Simulation summary

NbLaSrBaO6 (No. 16) by DFT-r2SCAN -> E(VB) − E(VB−1) 0.00 eV
Mg3Rh3In2 (Pmmm) by DFT-r2SCAN -> real part ε1 of the complex permittivity for 633 nm light -5.8, imaginary relative permittivity (2nk) at 633 nm 14
Fe2RaCl8 (No. 2) by r2SCAN+U+rVV10 -> energy above the convex hull 32 meV atom⁻¹, theoretical density 3.16 g/cm3, E_form (SOC) -1.523 eV per atom
NiPdTe2 (P-1) by DFT-r2SCAN -> 5p-projected electron count per Te site in the occupied bands 4.2, centroid of the occupied Te 5p PDOS (EF = 0) -3.85 eV